| Crystal | Symmetry | System | Method | Remark | Result |
|---|---|---|---|---|---|
| amorphous gallium zinc oxide with an atomic Ga:Zn ratio of 1:1 | - | Zn atom (neighbours O at 1.88, 1.89 and 1.96 Å; nearest metal Ga at 2.89 Å; 3.06 Å from the defect) at an O vacancy (charge +2; the missing O was bonded to 2 Ga and 2 Zn; nearest metals Ga at 2.5 Å, Zn at 2.6 Å, Zn at 3.0 Å, Ga at 3.1 Å and Zn at 3.1 Å) | r2SCAN meta-GGA | such values missed their lab check; a learned potential made the glass | quadrupole coupling C_Q of ⁶⁷Zn 49.2 MHz; field-gradient asymmetry η 0.48 |
| organosilicate glass (SiCOH) with CH2 as a quarter of its bridges (modelled as Si32C16O48H32) | - | one Cl2 molecule | transition-state theory on rev-vdW-DF2 on r2SCAN+rVV10 geometries | not checked against measurements; the glass is a bond-switching model; for the intact gas, which may also react with the glass; may be too low, as a cell with no path isn't counted; uncertain by an order of magnitude or more; a real film may be far more permeable; in some cells one of the path's saddles is unconfirmed, so the barrier may be too low | log10 of the permeability in mol/(m s Pa) (dilute gas, 200 °C, median over 2 cells) -41.1; log10 of the permeability in mol/(m s Pa) (dilute gas, 400 °C, median over 2 cells) -33.6 |
| a-Si₃N₄ with 4.3 NH₂/nm² and 4.3 NH/nm² | - | HfCl4 adsorbed on a full inhibitor layer of benzotriazole (bound by benzotriazole + NH2* → C6H4N3* + NH3; 3.4 per nm²), 1.16 nm² surface unit cell | transition-state theory on r2SCAN+rVV10 | not checked against measurements; one patch of a glass that a learned potential made; the slab has a lower form; with estimated vibrations | Arrhenius activation energy of molecular desorption (250 °C) 0.54 eV; log10 of the prefactor of molecular desorption in s⁻¹ (250 °C) 16.5; log10 of the rate constant of molecular desorption in s⁻¹ (150 °C) 10.0; log10 of the rate constant of molecular desorption in s⁻¹ (250 °C) 11.2; log10 of the rate constant of molecular desorption in s⁻¹ (350 °C) 12.1 |
| wurtzite CoO(0001) with 5.7 bridging OH per nm² (a model of cobalt's native oxide) | - | reaction pyridine → C5H4N* + H* (by C-H scission), 1.40 nm² cell | HSE06-D3(BJ)//r2SCAN+rVV10 | r2SCAN+rVV10 missed its lab check on barriers; a lower path may exist; other bonds change too | transition-state energy (relative to the separated reactants) 0.09 eV |
| amorphous phase of Y₂Si₂O₇ | - | reaction Y-O + H2O → Y-OH + H-O of one molecule with one Y-O bond, at one 2.32 Å bond picked for a low transition state, with the attacked Y bonded to 8 O, and the leaving O to 1 Si and 2 Y at angles of 100° and 163° to the bond, with the molecule beside it, before it reacts | r2SCAN+rVV10 | a learned potential made the glass; other bonds change too | Bader charge of the attacked Y 2.33 e; Bader charge of the leaving O -1.56 e; Bader charge of the molecule's O -1.36 e; Bader charge of the transferred H 0.67 e |
| Al(C2H5)Cp adsorbed on Al-terminated Al3Ta(110) | - | - | rev-vdW-DF2 | - | net Bader charge on the adsorbate -0.31 e; work function change on adsorption (one adsorbate per 1.4 nm²) -0.43 eV; highest harmonic wavenumber of the adsorbate 3128 cm-1 |
| α-quartz SiO2(0001) with 9.7 geminal silanols per nm² | - | ordered monolayer of the aminosilane C10H17NSi (O-H* + R-SiMe2(NMe2) → O-SiMe2R* + HNMe2, R = phenyl), 3.25 molecules per nm², 2 per cell | r2SCAN+rVV10 on rev-vdW-DF2 geometries | this kind of calculation missed its lab check; such changes were mostly too negative; includes a rearrangement of the surface | change in work function on coating (the step in the vacuum level, with no band bending) -1.48 eV |
| Si-H cleavage by H2O(l) in Si(OH)₂F-H | - | 3 additional explicit water molecules, pure water, associative mechanism | ωB97M-V/SMD//B3LYP-D4 | this method missed its lab check | Gibbs energy barrier at 25 °C (largest rise from the reactants or any minimum reached first) 85.8 kJ/mol; log10 of the Eyring rate per bond in s⁻¹ (25 °C, in pure water) -2.2 |
| InGaZnO₄ (amorphous) | - | O atom (of a hydroxyl; neighbours Ga at 1.83 Å (which has 4 O), Zn at 1.97 Å (4 O); H at 1.003 Å; 1.0 Å from the defect) at interstitial H (charge -1; as a hydroxyl; nearest metals Zn at 2.4 Å, Ga at 2.5 Å, Ga at 2.5 Å, In at 2.7 Å and Zn at 3.2 Å) | LAK ΔSCF on r2SCAN geometries | a learned potential made the glass; metals trap two of the electrons, and in HSE06 such forms are almost never as stable as charge +1; includes a lasting rearrangement of the glass; without the cell's charged background, about 0.2 eV higher per unit of positive charge | core-level O 1s binding-energy shift (relative to its element's mean in the defect-free film) 1.13 eV |
| (101̄4) NiCl₂ surface | - | reaction Ni(THF)* + 2 Cl* → Ni vacancy + NiCl2(THF)(g) at a top Ni atom (originally bonded to 5 Cl), surface unit cell of 1.44 nm² | r2SCAN+rVV10 | not checked against measurements | desorption energy of the etch product 3.46 eV |
| (O₂)_i in amorphous In–Ga–Zn–O (In:Ga:Zn = 5:1:6) | - | at a site beside a void where it rests at charge 0 as a triplet O2 molecule, with O bonded to Zn at 2.33 Å, and O bonded to In at 2.56 Å, Fermi level at the conduction band minimum, against O2 gas | r2SCAN meta-GGA | a learned potential made the glass; not checked against measurements, and a related check on crystals missed; without dispersion; one site in one model | formation energy (charge 0) 0.96 eV; formation energy (charge -2) 0.42 eV |
| adsorbed Ru(CH₃C(CH₂)CH₃)Cl(CO)₃ on the aluminum-terminated (100) surface of RuAl | - | - | RPBE//rev-vdW-DF2 | the same calculation in rev-vdW-DF2 missed its lab check | formation energy (against Ru(s), CH4(g), H2O(g), HCl(g) and H2(g)) 8.26 eV |
| transition state of the gas-phase ligand exchange SiCl4 + Al(N(CH3)2)3 → SiCl3N(CH3)2 + Al(N(CH3)2)2Cl | - | S = 0 pathway | ωB97X-D3(BJ) | - | magnitude of the imaginary frequency 108 cm-1; total Hirshfeld charge on the first reactant's atoms 0.16 e |
| SiH₃N(CH₃)₂ + Al(C₂H₅)₃ → SiH₂(CH₂CH₃)(N(CH₃)₂) + AlH(C₂H₅)₂ ligand-transfer reaction in the gas phase | - | - | ωB97X-D3(BJ) | - | Si-C distance (new bond in the first product) 1.87 Å; Si-C Mayer bond order (new bond in the first product) 1.07; Hirshfeld charge on the Si in the first product 0.35 e; Al-H distance (new bond in the second product) 1.60 Å; Al-H Mayer bond order (new bond in the second product) 0.95; Hirshfeld charge on the Al in the second product 0.54 e |
| gaseous S(OH)(OEt) | - | name: ethoxo(hydroxo)sulfur | ωB97M-V//ωB97X-D3(BJ) | - | S 3p share of the orbital emptied by vertical ionization 79 %; O 2p share of the orbital emptied by vertical ionization 14 %; root-mean-square radius of the orbital emptied by vertical ionization 1.4 Å |
| Si–Si bond cleavage in the silicon cluster model SiH₂(SiH₃)-SiH₃ by HF and acetic acid in aqueous solution | - | 3 additional explicit water molecules, 1 M preassociated etchant, associative pathway | ωB97M-V/SMD//B3LYP-D4 | this method missed its lab check | gas-phase electronic part of the Gibbs energy barrier at 25 °C 101.1 kJ/mol; continuum solvation part of the Gibbs energy barrier at 25 °C -42.5 kJ/mol; zero-point part of the Gibbs energy barrier at 25 °C -6.2 kJ/mol; thermal enthalpy part of the Gibbs energy barrier at 25 °C 3.7 kJ/mol; entropic (-TΔS) part of the Gibbs energy barrier at 25 °C 46.1 kJ/mol |
| an extra Mo atom in amorphous TiO2 | - | charge +3, Fermi level at mid-gap, mean over cells' lowest sites | DD-PBE0 on r2SCAN geometries | not checked against measurements; a learned potential made the glass | solution energy (against a free Mo atom) -8.44 eV |
| H impurity at the bcc Mo Σ9 (221)[11̄0] symmetric tilt GB | - | solute coverage 1.12 atoms/nm² | r2SCAN meta-GGA | this method missed its lab check | segregation energy from its most stable site in bulk Mo (negative if bound) (most stable site) -0.89 eV |
| freestanding (001)-oriented HfO₂ thin film 6 cation layers thick, cut from the ferroelectric orthorhombic Pca2_1 phase | - | polarization along c, 1×2 surface cell, positive and negative polar surfaces bearing 2 OH⁻ and 2 H⁺ respectively, Be-doped (1 on Hf sites, with 1 O vacancy, per 52 Å² cell), dopants in the surface cation layer on the positive side | PBEsol on r2SCAN+rVV10 geometries | not checked against measurements; includes a lasting rearrangement of the host | solution energy (taking up wurtzite BeO and giving off monoclinic HfO2) 0.835 eV per Be |
| amorphous HfO₂ with 6.7 OH/nm² | - | (cyclopentadienyl)tris(dimethylamido)hafnium adsorbed on a full inhibitor layer of bis(dimethylamino)dimethylsilane (bound by SiMe2(NMe2)2 + H* → SiC4H12N* + C2H7N; 1.7 per nm²), 1.19 nm² surface unit cell | r2SCAN+rVV10 | not checked against measurements; one patch of a glass that a learned potential made | molecular adsorption energy (negative if bound) -0.79 eV |
| diamond cubic silicon | - | pair made of a C substitutional and interstitial N, charge state 0, total spin 1/2, approximate point group C1 | HSE06 hybrid DFT | - | net spin on all the C atoms 0.03 electrons; net spin on all the N atoms 0.02 electrons; net spin on all the Si atoms 0.94 electrons |
| clean tungsten (110) surface | - | MoF6 adsorbed on a full inhibitor layer of acetic acid (bound by AcOH → C2H3O2* + ½ H2; 7.4 per nm²), 1.48 nm² surface unit cell | r2SCAN+rVV10 | the adsorbed precursor is ionized, so this holds only at about one per cell | shortest distance from the molecule's F to an inhibitor's H 2.13 Å; height of the precursor's Mo above the undisturbed layer's top heavy atom 3.2 Å; net Bader charge of the adsorbed molecule -0.81 e |
| IrCl(CO)₂ adsorbed on IrAl(110) exposing both Al and Ir atoms | - | - | rev-vdW-DF2 | this method missed its lab check | formation energy (against Ir(s), CH4(g), H2O(g), HCl(g) and H2(g)) 1.95 eV |
| amorphous mixed oxide of indium, gallium and zinc in the atomic proportions 2:1:2 | - | O atom (bonded to 1 In, 1 Ga and 1 Zn at 1.86 to 2.11 Å), defect-free, melt-quenched sample 4 | r2SCAN meta-GGA | such values missed their lab check; a learned potential made the glass | quadrupole coupling C_Q of ¹⁷O 4.81 MHz; field-gradient asymmetry η 0.71 |
| zinc-blende boron phosphide | F4̄3m | O on the P site, q = -1, with off-site relaxation of the oxygen atom | r2SCAN meta-GGA | - | displacement of O from the lattice site 0.59 Å |
| the gas-phase dissociation Mo(EtCp)⁻ → Mo⁻ + EtCp | - | - | ωB97M-V//ωB97X-D3(BJ) | not checked against measurements | dissociation energy at 0 K 2.60 eV |
| gaseous RuS | - | name: ruthenium monosulfide | ωB97M-V//ωB97X-D3(BJ) | not checked against measurements | vertical ionization energy 8.37 eV; vertical electron affinity 1.63 eV; adiabatic electron affinity 1.65 eV; anion vertical detachment energy 1.65 eV |
| the reaction SiH3OC(CH3)(CHC(CH3)(O))* → SiH2OC(CH3)(CHC(CH3)(O))* + H* on Co(0001) | - | - | harmonic transition-state theory on RPBE//rev-vdW-DF2 | a lower, chelated state may have been missed; the path may rise further; it probably has a faster way to split; only an estimate, as no saddle converged; further bonds break past the saddle; the reactant is unbound in this method, so this means little | log10 of the forward rate constant in s⁻¹ (200 °C) 10.1; log10 of the forward rate constant in s⁻¹ (300 °C) 10.4; log10 of the forward rate constant in s⁻¹ (400 °C) 10.6 |
| gas-phase reaction dmbd → CH3C(CH2)CCH2 + CH3 | - | dmbd: 2,3-dimethylbutadiene | ωB97M-V//PBE0-D3(BJ) | - | reaction enthalpy at 298 K 381.9 kJ/mol |
| the gas-phase reaction Hf(NEtMe)4 → HfH(NEtMe)3 + MeN=CHMe | - | - | PBE0-D3(BJ) | - | magnitude of the transition state's imaginary frequency 163 cm-1; C-H distance in the transition state (breaking bond) 2.157 Å; Hf-N distance in the transition state (breaking bond) 2.410 Å; Hf-H distance in the transition state (forming bond) 1.927 Å |
| SiH3SiH2 adsorbed on Mo/Si-terminated tetragonal MoSi2(110) | - | - | rev-vdW-DF2 | an adsorbate has partly split | net Bader charge on the adsorbate -0.53 e; work function change on adsorption (one adsorbate per 1.25 nm²) 0.00 eV; highest harmonic wavenumber of the adsorbate 2111 cm-1 |
| hydrogen interstitial close to the amorphous Al₂O₃/amorphous In₃GaZn₂O₈ interface | - | on the a-Al₂O₃ side, 3.2 Å from interface 1, bonds: 1 O at charge +1, 3 Al at charge -1 | HISS | one site in one model; one charge is only metastable; the same calculation in HSE06 missed its lab check | transition level above valence band of amorphous In3GaZn2O8 (+1/0) 5.95 eV; transition level above valence band of amorphous In3GaZn2O8 (+1/-1) 4.36 eV |